Calculations on TaNbS (space group P4/nmm) with optB86b-vdW yield a net moment of 0.00 μB/atom.